Compound	Symmetry	Method	Result
orthorhombic Cu2BaO4	Cmmm	HSE06	calculated min. direct gap 3.03 eV
rhombohedral potassium bismuthate	R-3	HSE06	net magnetization 0.00 Bohr magnetons per atom